Calculated properties

compound; system; theory; remark; Si 2p3/2 BE (vs. E_vac of the adsorbate-free surface, one-point calibration to experiment) [eV]; Si 2p3/2 core-level shift with respect to the substrate line [eV]; initial-state contribution to the Si 2p3/2 core-level shift relative to the substrate peak [eV]; final-state (screening) contribution to the Si 2p3/2 binding energy shift from the substrate line [eV]
bare Si(100) p(2×2) surface with tilted dimers; "surface Si atom (bonded to 3 Si, and to Cl of the adsorbate; 0.3 Å below the adsorbate-free surface's top heavy atom) beside the adsorbed product of the step SiCl3* → SiCl2* + Cl* (earlier: Si2Cl6 dissociates at its bond to SiCl3; SiCl3 = trichlorosilyl), θ = 0.85 nm⁻²"; r²SCAN ΔSCF on r²SCAN+rVV10 geometries; "its lab check passed, but had no case like this; the product may have lower forms"; 105.12; 0.88; 0.67; 0.21
β-Si₃N₄(0001) slab terminated by 6.0 NH₂ and 6.0 NH per square nanometer of surface; "Si atom (in a molecule with no bond to the surface; bonded to 2 H and 2 N) of intact adsorbed SiH2(NHtBu)2, θ = 0.67 nm⁻²"; r²SCAN ΔSCF on r²SCAN+rVV10 geometries; its lab check passed, but had no case like this; 105.16; 0.49; -0.11; 0.60